Calculated properties

formula & case & theory & remark & ΔE‡ relative to the separated reactants [eV] & activation energy from the adsorbed state [eV] & change in transition-state energy on inhibition, inhibited minus uninhibited, most favourable site on each surface [eV] \\
\hline
a-Si$_{3}$N$_{4}$ surface bearing 4.3 NH$_{2}$ groups and 4.3 NH groups per nm² & reaction Mo(CO)6 → Mo(CO)5* + CO at a full inhibitor layer of pivalic acid (bound by tBuCOOH + NH2* → C5H9O2* + NH3; 3.4 per nm²), 1.16 nm² of surface per supercell & HSE06-D3(BJ)//r²SCAN+rVV10 & not checked against measurements; from a constrained structure, not a true saddle; its edge-sharing tetrahedra may be unusually reactive; one patch of a glass that a learned potential made; the slab has a lower form & 5.93 & 6.32 & 5.44 \\